Computed values

Within r2SCAN meta-GGA, SrMg4S5 in C2/m is found to have a ⟨d⟩ from the Mg site to its 6 NNs of 2.658 angstrom.

Li2MgThTe4 in P2/m, no. 10 was studied in r2SCAN meta-GGA, where its ⟨d⟩ from the Mg site to its 6 NNs equals 3.033 angstrom.